Calculated properties

[r2SCAN] InGaZnO4 in P2/m, Sb on Ga's site, Ga and Zn ordered in rows, charge +2: In Bader charge (one atom, 3.7 Å from the defect center) = 1.95 e